Compound, Space group, System, Theory, Remark, Result
KNa2TlBrCl3, Pm, biaxially strained by -1.5% in the (001) plane, r²SCAN, without LO-TO splitting, highest optical phonon frequency at Γ 182 1/cm
CsRbK2Au2Sb2, Pm, -, HSE, -, calculated smallest direct gap 1.637 eV
δ′-Ti2N, -, biaxially strained by +1% in the (001) plane, r²SCAN, -, lowest zone-center optical phonon frequency (negative if imaginary) 216.4 1/cm
Ti2PdNi3Al2, P-4m2, -, r²SCAN+rVV10, -, density of states N(E) averaged over approximately EF ± 0.2 eV 0.795 states/eV per atom
LuGaTe3, Cmc21, -, r²SCAN+rVV10, -, formation energy -0.94 eV per atom
Co4Ni, Immm, -, EAM (force field), -, volume per atom 11.1 Å³ per atom
Zr6AgP2, P-62m, -, PET-OMat-S (machine-learned potential), without LO-TO splitting, highest optical phonon frequency at Γ 279 1/cm
Na2InAlSe4, I-4, -, PET-OMAD-S (machine-learned potential), -, formation energy -0.88 eV per atom
In4NP2As, R3m, at 6 GPa, r²SCAN, -, volumetric change -6.888 %
Au5Pd, P4/mmm, -, r²SCAN+rVV10, -, formation energy -0.05 eV per atom
InGa3P2Bi2, Amm2, -, r²SCAN, -, formation energy -0.13 eV per atom
CuInAl3GaS8, R3m, -, HSE, -, electron band mass 0.21 m_e
Cd3Se2Te, Imm2, -, GGA-PBEsol, -, formation energy -0.49 eV per atom
Cu2InGaO4, Pmma, -, GGA-PBEsol, -, isotropic shear modulus μ (Hill approximation) 47.87 GPa; Hill-averaged Young's modulus 129.7 GPa; polycrystalline Poisson's ratio ν (Hill average) 0.355; polycrystalline longitudinal sound velocity 5.785 km s⁻¹; transverse acoustic velocity vT in polycrystalline form 2.744 km s⁻¹
LaRuRh, Imma, -, GGA-PBEsol, -, formation energy -0.39 eV per atom
Pb3SnO6, R-3, at 6 GPa, DFT-LDA, -, lowest zone-center optical phonon frequency (negative if imaginary) 58.40 1/cm